* SbO2At (#63), -1% biaxial strain in the (001) plane: r²SCAN+D3(BJ) volume 19.9 Å³ per atom
* Pt8B3C (#123): PBEsol lowest optical phonon at the zone centre (negative if imaginary) -174.2 cm⁻¹
* CaCoAgGe2 (F222): optB86b-vdW net magnetic moment 0.19 μB per atom
* Ba2CoAuN (#123): HSE06 density of states within about 0.2 eV of the Fermi level 0.385 states/eV per atom
* Hg4SSe3 (P-4m2): PET-MAD-S 1.6 (machine-learned potential) (remark: without LO-TO splitting) highest zone-center phonon frequency 217 cm⁻¹
* KNa3H2O2Cl2 (#6): HSE06+BSE binding energy of the lowest direct exciton 1.133 eV, energy of the lowest bright exciton 4.425 eV, refractive index at 589 nm with excitons 1.720
* chalcopyrite ZnSnP2 (I-42d), +0.8% uniaxial strain along [001]: r²SCAN volume 22.7 Å³ per atom
* In2AlGa3P6 (#1): PBEsol static dielectric constant 12.9